Calculated properties

optPBE-vdW run on LiCa2AgCl6 (space group R3), +1% biaxial strain in the (0001) plane finished: calculated smallest direct gap = 3.731 eV
GW (G0W0 from r2SCAN) run on Y3NbO7 (space group Cmcm), +2.4% biaxial strain in the (001) plane, other dimensions held finished: calculated smallest direct gap = 4.889 eV
r2SCAN0 run on LiCuZnHfS4 (space group P222), +2% uniaxial strain along [010] finished: calculated smallest direct gap = 3.636 eV
M06-SX run on CuInSi2O6 (space group R3), +1% biaxial strain in the (0001) plane finished: calculated smallest direct gap = 3.145 eV
PBEsol run on Ga7PAs6 (space group R3m) finished: calculated smallest direct gap = 0.559 eV
HSE06 run on InAlN2 (space group P-3m1) finished: calculated smallest direct gap = 2.593 eV, hole mass (harmonic mean over directions) = 0.914 m_e [measured: Al0.5In0.5N (alloy, wurtzite, P63mc): optical gap 2.56 eV (film, sputtered on sapphire, degenerate n-type 10^20-10^21 cm-3, Burstein-Moss shifted)]
HSE06+D3(BJ) run on C4H6O2Te2 (space group P-1) finished: calculated smallest direct gap = 1.931 eV
GW (G0W0 from PBEsol) run on potassium thioarsenate (space group I-42m) finished: calculated smallest direct gap = 4.430 eV
PBEsol run on sodium lanthanum titanate (space group P4/mmm), +1% biaxial strain in the (100) plane finished: calculated smallest direct gap = 2.102 eV
SCAN0 run on CsHgScF6 (space group P312) finished: calculated smallest direct gap = 6.448 eV
MVS run on HgB2C8N8 (space group P-3m1) finished: calculated smallest direct gap = 5.572 eV
evGW0@r2SCAN run on carbon dioxide (space group P4_2/mnm) finished: calculated smallest direct gap = 11.57 eV
HSE06+D3 run on NaTaI6 (space group C2/m), +2% biaxial strain in the (010) plane, other dimensions held finished: calculated smallest direct gap = 1.868 eV, energy relative to the unstrained cell = 1.996 meV/atom, mean in-plane stress, positive in tension = 0.396 GPa
PBEsol run on Cd2HfTiO6 (space group R3), +1.5% uniaxial strain along [0001] finished: calculated smallest direct gap = 3.061 eV
LDA run on C18H10S4 (space group P-1) finished: calculated smallest direct gap = 1.040 eV
r2SCAN0 run on Li3SbSSe3 (space group R3m) finished: calculated smallest direct gap = 4.042 eV